Calculated properties

elementary step SiH₂I₂* → SiH₂I* + I* on the Si termination of Mo₃Si(110) at 14.8 nm⁻² F precoverage, 1.35 nm² cell by harmonic transition-state theory on optB88-vdW//rev-vdW-DF2 (remark: the same calculation in rev-vdW-DF2 missed its lab check on clean surfaces' barriers; the layer has a lower arrangement that the search missed; the surface itself rearranges; counts from the reactant's rearranged layer; the top may be too high, as its layer is in a higher form than the reactant's; may include a further rebuilding of the surface; only an estimate, as no saddle converged) → log₁₀ of the reaction probability per gas-surface collision at 300 °C, without blocking by the layer -23.4
gallium antimonide (F4̄3m, #216), Ga vacancy at the Ga core of the 30° Shockley partial, Burgers vector 1/6⟨112⟩, line along ⟨110⟩, glide plane (111), core structure: glide set, with its core atoms paired along the line, one defect per 17.3 Å of line by r2SCAN (remark: this method missed its lab check in Si; includes the potential of a charged line, which depends on the cell) → defect–dislocation binding energy at EF = EV + 0.09 eV, positive for attraction 1.04 eV, defect–dislocation binding energy at EF = EV + 0.36 eV, positive for attraction 0.68 eV
w-aluminum nitride, Cr_Al center, charge -1, 4 unpaired electrons, no free-carrier scattering, 1e20 defects/cm³, averaged over directions by r²SCAN + T-matrix and Boltzmann transport (remark: this method missed its lab check on dopants that give free carriers; leaves out scattering by the defect's spin or reorientation) → κ_lat at 300 K with the defects modeled as pure mass disorder 242 W m-1 K-1
BZO (Pm3̄m, #221), cleavage on the (110) plane, cubic perovskite structure, a cut that shares one atomic plane's atoms between the two sides, with O outermost on both sides by r2SCAN (remark: this cut was chosen for its relaxed work, and a flat one may break fewer bonds; on a k-mesh that may miss the band edges) → theoretical band gap at a rigid opening of 0.15 Å 3.59 eV, theoretical band gap at a rigid opening of 0.3 Å 3.26 eV, theoretical band gap at a rigid opening of 0.45 Å 2.97 eV, theoretical band gap at a rigid opening of 0.6 Å 2.76 eV, theoretical band gap at a rigid opening of 0.8 Å 2.57 eV, theoretical band gap at a rigid opening of 1.05 Å 2.45 eV
the reaction CH3NCH* → CH3N* + CH* on Al/Cu-terminated θ-CuAl2(101) by harmonic transition-state theory on RPBE//rev-vdW-DF2 (remark: a lower path, on which other bonds change too, may exist) → log10(kf/s⁻¹) at 200 °C -4.4, log10(kf/s⁻¹) at 300 °C -1.4, log10(kf/s⁻¹) at 400 °C 0.8
H₃PO₄-assisted hydrolysis of the Si–N bond of SiF-NH at a corner of the Si₄(NH)₆ cage (silicon nitride cluster model, other corners H-terminated) in aqueous solution, 3 further explicit waters, etchant at 1 mol/L, associative path by ωB97M-V/C-PCM//B3LYP-D4 (remark: this method missed its lab check) → Gibbs free energy of the second intermediate (adduct) relative to the separated reactants at 25 °C -9.1 kJ/mol
a single Na adatom on monolayer 1T-PtSe2 by transition-state theory on PBEsol with r²SCAN+rVV10's prefactor (remark: the same calculation in r2SCAN+rVV10 missed its lab check on barriers) → k_hop per path along the easiest direction (T = 25 °C) 5.6e+10 s⁻¹, k_hop per path along the easiest direction (T = 100 °C) 1.2e+11 s⁻¹
excess oxygen atom in a-Ru₄₆W₂₈N₂₆, in one cell, at the highest saddle of the easiest endless path, with nearby atoms W 1.95, Ru 1.98, Ru 2.00 Å away by r2SCAN (remark: a learned potential made the glass) → partial charge on oxygen from Bader analysis -1.00 e, approximate V̄_O per atom 10.9 Å3, largest shift in a host atom's position (one nitrogen atom) 0.35 Å
amorphous Ga-Zn oxide (Ga:Zn = 1:2), O atom (bonded to 5 Zn; to 4 Zn without the defect; 3.34 Å from the defect) at interstitial H (charge -1; as a hydroxyl; nearest metals Zn at 2.4 Å, Zn at 2.6 Å, Zn at 2.6 Å, Zn at 2.6 Å and Zn at 2.7 Å) by r2SCAN (remark: such values missed their lab check; a learned potential made the glass; metals trap two of the electrons, and in HSE06 such forms are almost never as stable as charge +1; includes a lasting rearrangement of the glass) → ¹⁷O C_Q -4.18 MHz, EFG asymmetry parameter η 0.10
cleavage of the Si–Br bond in Si(SiH₃)₃–Br (a cluster model of halogen-etched silicon) by HF in aqueous solution, 3 further explicit waters, etchant at 1 mol/L, associative path by B3LYP-D4/C-PCM (remark: this method missed its lab check) → Gibbs free energy increase at 25 °C between the two points that define the ωB97M-V barrier 40.6 kJ/mol
amorphous Ga-Zn oxide (Ga:Zn = 5:1), Ga atom (bonded to 4 O at 1.81 to 1.87 Å), defect-free, quenched sample 8 by r²SCAN with semicore states (remark: such values missed their lab check; a learned potential made the glass) → C_Q(⁷¹Ga) 13.0 MHz
monoclinic HfO2 (P21/c), Ca on Hf's site next to Ti on Hf's site, charge -2 by r2SCAN (remark: such values missed their lab check) → initial-state ΔBE(O 1s) vs. defect-free crystal (single atom at r = 4.2 Å from defect center) -0.82 eV
the aqueous cleavage of the Zn-Se bond of Zn(OH)(H2O)2-SeH (a cluster model of ZnSe) by HBr, 3 further explicit waters, etchant at 1 mol/L, its parts already together, a path on which the metal first binds the new group by ωB97M-V/C-PCM//B3LYP-D4 (remark: this method missed its lab check; the metal has fewer neighbors than in many solids, so may react far more easily than its film; the metal may hold too few waters; ωB97M-V's barriers on metals are below measured ones) → activation free energy at 25 °C (largest rise from the reactants or any earlier minimum) 46.3 kJ/mol, log10 of the pseudo-first-order Eyring rate constant per bond in s⁻¹ at 25 °C and 1 mol/L preassociated etchant 4.7
ordered AlSb₀.₇₅As₀.₂₅ (P4̄3m, #215), Ir_Al center, an ordered alloy by DD-RSH-CAM (remark: a charge may not be stable) → lowest stable charge state q -2 e
amorphous In-Ga-Zn oxide (In:Ga:Zn = 1:2:1), O atom (bonded to 2 In, 1 Ga and 1 Zn at 1.95 to 2.31 Å), defect-free, quenched sample 5 by LAK on r²SCAN geometries (remark: such values missed their lab check; a learned potential made the glass) → ¹⁷O C_Q 2.05 MHz
a-InGaO (In:Ga = 1:2), O atom (bonded to 1 In and 2 Ga; to 1 In and 3 Ga without the defect; 2.80 Å from the defect) at an O vacancy with one H 3.6 Å away (charge -1; as H on metal; the missing O was bonded to 1 In and 2 Ga; the metals nearest to the vacant site are In at 1.5 Å, Ga at 1.7 Å, In at 2.5 Å, Ga at 3.0 Å and Ga at 3.3 Å) by LAK on r²SCAN geometries (remark: such values missed their lab check; a learned potential made the glass; metals trap two of the electrons, and in HSE06 such forms are almost never as stable as charge +1) → ¹⁷O C_Q 3.81 MHz
PtAl2 (Fm-3m), added Cl atom, having taken the site of one Pt, which it pushed off by RPBE + defect scattering theory (remark: not checked against measurements; less reliable, as a host atom has left its site) → specific residual resistivity (dilute limit) 17.5 μΩ cm per at.%
a-Y₂Si₂O₇, reaction Si-O + NH3 → Si-NH2 + H-O of one molecule with one Si-O bond, mean over 3 typical bonds by PBE0-D3(BJ) on r²SCAN+rVV10 geometries (remark: barely checked against measurements; a learned potential made the glass; probably about 0.2 eV too low, to judge by coupled cluster on molecules; the search is unsure in glasses with a metal; at some sites a higher saddle may lie on the way; at some sites it includes the molecule's move from another atom, where it may react more easily; at some sites the H passes by way of another atom) → Ea (from the molecule's lowest state next to the bond) 1.09 eV
an N vacancy near the interface of Si3N4 on GaN(1-100), 0.5 Å into the GaN from interface 2, at a site bonded to 3 Ga + 1 Si, Fermi level at the VBM of GaN, against N2 molecules by HISS (remark: one site in one model; includes a wider rearrangement of the stack; not converged with the cell's size; not checked against measurements) → formation energy for a defect charge of +3 -1.47 eV, formation energy for a defect charge of +2 0.74 eV
4H-silicon carbide, B_C-Mg_Si complex, on the quasi-cubic site of C and the quasi-cubic site of Si, net spin 1 μB at charge +2 and 2 μB at charge +1 by DD-r²SCAN (remark: it has rearranged away from the named sites; one charge is never the lowest (negative U); the same atoms are lower as another defect; such values missed their lab check) → vertical luminescence energy for conduction-band electron capture, initial defect charge +2 1.41 eV, vertical optical transition energy for electron ionization at q = +1 2.34 eV, vertical PL energy, valence band hole captured by the defect at q = +1 1.16 eV, vertical photoionisation energy for hole release from charge state +2 2.09 eV
OH/H-terminated Si(100)-(2×1) (one of each per dimer, all OH on the same side of the dimer row), C atom (in C12H31MoN4; bonded to 3 H and C; one of 6 alike) of reacted Mo(NtBu)2(NMe2)2 (turned into C12H31MoN4 (with H from the slab, on O)), coverage 0.42 per nm² by r²SCAN ΔSCF on r²SCAN+rVV10 geometries (remark: its lab check passed, but had no case like this; the surface is metastable, as it has a lower form; other products may be lower) → BE(C 1s) relative to E_vac of the surface prior to adsorption (single-line experimental calibration) 289.64 eV
carbon (Fd3̄m, #227), Be_C-Ge_C complex, in its lowest form at each charge by HSE06 (remark: the pair may not be bound) → lowest principal value of the force dipole tensor at defect charge q = -2, Fermi level at the top of the valence band (positive when it dilates the crystal) 39.4 eV, middle principal elastic dipole moment at charge -2, Fermi level at VBM (sign convention: positive expands the crystal) 43.0 eV, maximum eigenvalue of the elastic dipole tensor Pij for q = -2 and EF = E_VBM (positive = expansive) 43.0 eV
one F atom replacing one O atom in a-InGaZnO₄ at a reduced density of 4.75 g/cm³ by r2SCAN (remark: a learned potential made the glass; not checked against measurements) → standard deviation over sites of the Fermi level, counted upwards from the conduction band minimum, at which the ion takes two electrons and parts into a neutral O vacancy and a distant ion (charge +1) 0.22 eV
Al adlayer on the Rh(100) surface, 1.16 nm² cell by r²SCAN+rVV10//rev-vdW-DF2 (remark: not checked against measurements) → mean formation energy per adsorbate at 12.0 per nm², against Al(s) -1.63 eV, mean formation energy per adsorbate at 13.8 per nm², against Al(s) -1.52 eV
initially bare hexagonal La₂O₃(0001) after adsorption of 3.3 HBr per nm², removal of one surface atom as H2O(g), 1.20 nm² cell by RPBE//r²SCAN+rVV10 (remark: not checked against measurements; a rebuilt layer, which a real surface needn't reach; an upper bound) → lowest removal energy found among the sites, with any ligands supplied by the surface 2.14 eV
Y atom inserted into amorphous In₂O₃, charge +3, mean over cells by r²SCAN+rVV10 on r²SCAN geometries (remark: not checked against measurements; a learned potential made the glass) → migration barrier over 10 Å from the lowest-energy site 3.67 eV
gaseous Ir(PF3)3, name: tris(trifluorophosphine)iridium by binary-encounter-Bethe (BEB) theory on G0W0 levels//ωB97X-D3(BJ) (remark: not checked against measurements) → Maxwellian electron-impact ionization rate coefficient at Te = 2 eV 6.3e-16 m³/s, Maxwellian electron-impact ionization rate coefficient at Te = 3 eV 4.3e-15 m³/s, Maxwellian electron-impact ionization rate coefficient at Te = 5 eV 2.6e-14 m³/s, Maxwellian electron-impact ionization rate coefficient at Te = 10 eV 1.4e-13 m³/s
Mo(CO)₆ on hydroxylated wurtzite ZnO(0001) (5.6 bridging OH/nm²), coverage 0.92 per nm², intact by r²SCAN+rVV10 (remark: the slab has an unscreened polarization field; a bond of the surface opens) → net Bader charge of the adsorbate -0.31 e, vacuum-level change caused by the adsorbate 2.16 eV
α-cristobalite SiO₂(101) with a single-silanol density of 4.9 nm⁻², reaction O-Ta(NtBu)(NMe2)2* + NH3 → O-Ta(NtBu)(NH2)(NMe2)* + HNMe2 (co-reactant's ligand exchange; following O-H* + Ta(NtBu)(NMe2)3 → O-Ta(NtBu)(NMe2)2* + HNMe2; the grafted Ta is bonded to one O of the surface), 1.63 nm² cell by r²SCAN+rVV10 (remark: charges from the smooth valence density) → net Bader charge of the reacting Ta at the TS 2.56 e, net Bader charge of the reacting H at the TS 0.50 e
second transition state of Hf-O bond cleavage in the HfO₂ cluster model HfF₃-OHf(OH)₃ by H₂O₂ in aqueous solution, the O-O bond of H₂O₂ retained, 3 further explicit waters, etchant at 1 mol/L, a path on which the metal first binds the new group; at this point: H transfer by B3LYP-D4/C-PCM → Hf-O bond distance (bond to the leaving group) 2.179 Å, magnitude of the imaginary frequency ν‡ 481 cm-1
HF adsorbed on the Si-terminated HfSi(210) surface (b < c < a) by r²SCAN+rVV10//rev-vdW-DF2 (remark: the same calculation in rev-vdW-DF2 missed its lab check) → adsorption energy E_ads (negative = bound) -0.75 eV
the reaction MoH2(EtCp)2* → MoH2(EtCp)* + (EtCp)* on Mo(110) by harmonic transition-state theory on RPBE//rev-vdW-DF2 (remark: an adsorbate's ring lies on the surface, and has nearly left its metal; it probably has a faster way to split) → log10(kf/s⁻¹) at 200 °C 8.1, log10(kf/s⁻¹) at 300 °C 8.9, log10(kf/s⁻¹) at 400 °C 9.5